DFT results

orthorhombic sodium calcium hydride (Na5CaH7) in Cmcm; r2SCAN; calculated lowest direct bandgap 3.73 eV